{"formula": "diffusion of the Co self-interstitial along the coincidence interface of B20 CoSi(001) with Ti-terminated TiN(111)", "case": "near-coincidence 6:15 cell, rotated through 0°, TiN layer under 1.5% and -2.4% in-plane strain", "xc": "DFT (PBEsol)", "remark": "the same calculation in r2SCAN missed its lab check; an idealized interface; the defect's lowest form includes an antisite, and might come apart; not relaxed in its magnetic state; the interface was relaxed in a higher electronic state", "segregation energy relative to the same defect in bulk CoSi (negative = favourable) [eV]": -3.29}